Calculated properties

| crystal | space group | case | functional | remark | result | measured |
|---|---|---|---|---|---|---|
| potassium sodium thallium chloride (KNaTl<sub>2</sub>Cl<sub>8</sub>) | I-4, No. 82 | uniaxial ε_[100] = -3%, ε<sub>⊥</sub> = 0 | r2SCAN | doubtful | hole conductivity effective mass (directional harmonic mean) 2.062 m0 | - |
| C<sub>12</sub>H<sub>4</sub>Cl<sub>4</sub>S<sub>4</sub> | P2<sub>1</sub>/c, No. 14 | at 4 GPa | r²SCAN+D3(BJ) | doubtful | hole conductivity effective mass (directional harmonic mean) 4.454 m0 | - |
| InSeF | C2/m, No. 12 | - | r²SCAN+D3(BJ) | - | hole conductivity effective mass (directional harmonic mean) 0.690 m0; G<sub>Hill</sub> 11.90 GPa; isotropic Young's modulus in the Voigt–Reuss–Hill (VRH) scheme 31.55 GPa; Voigt-Reuss-Hill Poisson ratio ν<sub>VRH</sub> 0.325 | - |
| C<sub>34</sub>H<sub>44</sub> | P-1, No. 2 | at 0.5 GPa | HISS | doubtful | hole conductivity effective mass (directional harmonic mean) 6.588 m0 | - |
| monoclinic C7H4BrNS | P21, no. 4 | pressurized to 4.5 GPa | r²SCAN+D3(BJ) | - | hole conductivity effective mass (directional harmonic mean) 1.838 m0 | - |
| CaBF<sub>5</sub> | Pmn2<sub>1</sub>, No. 31 | - | PBEsol | doubtful | hole conductivity effective mass (directional harmonic mean) 5.442 m0 | - |
| K2SnF6 | Fm-3m | - | PBEsol | doubtful | hole conductivity effective mass (directional harmonic mean) 4.075 m0 | - |
| strontium lanthanum niobium oxide (SrLa<sub>2</sub>Nb<sub>2</sub>O<sub>9</sub>) | I4/mmm, No. 139 | - | r2SCAN | doubtful | hole conductivity effective mass (directional harmonic mean) 2.435 m0 | - |
| molybdenum diselenide | P-6m2, No. 187 | at 2 GPa | r²SCAN+rVV10 | - | hole conductivity effective mass (directional harmonic mean) 0.945 m0; optical transition energy (median) 3.850 eV | MoSe2 (phase not stated): hole mass = 0.67 m_e (monolayer, spin-resolved, lighter of two spin-split valence bands) |
| CsKNb2O6 | Amm2 | - | r2SCAN | doubtful | hole conductivity effective mass (directional harmonic mean) 1.735 m0 | - |
| K<sub>6</sub>H<sub>4</sub>ClF | C2/m, No. 12 | - | r2SCAN | doubtful | hole conductivity effective mass (directional harmonic mean) 3.284 m0 | - |
| lanthanum tin lead oxide (La<sub>4</sub>SnPbO<sub>10</sub>) | P2/m, No. 10 | - | r2SCAN | - | hole conductivity effective mass (directional harmonic mean) 1.871 m0 | - |
| potassium niobium nitride (KNbN<sub>2</sub>) | Fd-3m, No. 227 | - | LDA | doubtful | hole conductivity effective mass (directional harmonic mean) 0.463 m0 | - |
| C<sub>5</sub>OsSe<sub>5</sub> | C2/c, No. 15 | - | SCAN+rVV10 | - | hole conductivity effective mass (directional harmonic mean) 1.074 m0 | - |
| C<sub>22</sub>H<sub>15</sub>Br<sub>2</sub>O<sub>6</sub>P | P1, No. 1 | - | PBEsol+D3(BJ) | doubtful | hole conductivity effective mass (directional harmonic mean) 4.103 m0 | - |
| GaBr<sub>2</sub>I | C2/m, No. 12 | at 2 GPa | optB88-vdW | doubtful | hole conductivity effective mass (directional harmonic mean) 1.751 m0 | - |